Ba3Sr3Mg3Zn2HgN3 (Pmmm) was studied in r²SCAN, where its average volume per atom equals 26.0 Å3/atom.
The (100) surface of ScCoFeGe2 (I-4m2) (7.7 Å thin film) was studied in HSE, where its net magnetic moment μ equals 0.80 μB per atom.
Within SevenNet-0 (machine-learned potential), Sc6IrRh3Sn2 (I4mm) is found to have a heat of formation of -0.93 eV per atom.
Within r²SCAN, a neutral gold vacancy (VAu) (4-fold site) in SrAu2Ga2 (P4/nmm) (30 atoms per supercell) is found to have an average outward relaxation of the first-neighbor shell around the defect of -0.055 angstrom and a largest host-atom relaxation distance of 0.175 angstrom.
Within GGA-PBEsol, a neutral Na-on-Sn antisite in Na2CdSnO4 (P2/m) (32-atom cell) is found to have a total spin magnetic moment of the cell of 3 μB and a maximum local spin moment of 0.407 μB.
Mercury at the zinc position (HgZn) (site 2 of 2) in BaPdZn2 (R3m) (1-in-16 replacement) was studied in AM05 (remark: doubtful: it includes the strain energy of another functional's geometry), where its substitution energy E_sub equals -0.11 eV.
Hf3Se (Cmcm) was studied in PET-OMat-S (machine-learned potential), where its heat of formation equals -0.55 eV per atom.
ordered Cd0.5Hg0.5S (Pna21) was studied in r2SCAN+SOC, where its theoretical largest E_g near the Fermi energy equals 0.696 eV and its theoretical highest occupied to lowest unoccupied eigenvalue gap equals 0.696 eV.
Within GGA-PBEsol, ZnInGaSnN4 (Pm) is found to have an average distance d_avg from Ga to the 4 nearest atoms of 1.973 angstrom and an average distance d_avg from In to the 4 nearest atoms of 2.151 angstrom.
Au8In (I4/mmm) was studied in HISS, where its density of electronic states g(E) within roughly 0.4 eV on either side of the Fermi level equals 0.248 states/eV per atom.
ZrPdBi (Pmma) was studied in r2SCAN+D3(BJ), where its density of electronic states g(E) within roughly 0.4 eV on either side of the Fermi level equals 0.715 states/eV per atom.
Yttrium at the tantalum position (YTa) in Ba3SrTa2O9 (P-3m1) (1-in-4 replacement) was studied in r2SCAN+rVV10, where its total spin magnetic moment of the cell equals 2 μB and its maximum local spin moment equals 0.638 μB.